First-principles data

When HfMoN2 (space group P-6m2) is calculated with SevenNet-0 (machine-learned potential), the average volume per atom is 10.7 Å³/atom. When LiGaSb (space group P6_3mc) (constrained to the LiGaGe lattice) is calculated with PBE, the electronic density of states near the Fermi level (within about 0.2 eV) is 0.435 states/eV per atom. We ran PBEsol on GaBAs2 (space group P-4m2) and found that its C13 is 61.51 GPa, its C33 is 181.3 GPa, its C44 is 80.24 GPa, its Poisson's ratio ν_H in the Hill approximation is 0.218, its Vickers hardness H_V from an empirical formula is 10.14 GPa and its longitudinal sound velocity v_l (polycrystalline) is 5.893 km s⁻¹. We ran PBE on NbIr (space group P4/mmm) and found that its ΔH_f is -0.50 eV atom⁻¹.